r²SCAN predicts that HfNiRhZn (#216) has a volume per atom of 14.5 A^3/atom.
r2SCAN+rVV10 predicts that C13H17ClN2O3S (P-1) has a volume per atom of 9.1 A^3/atom.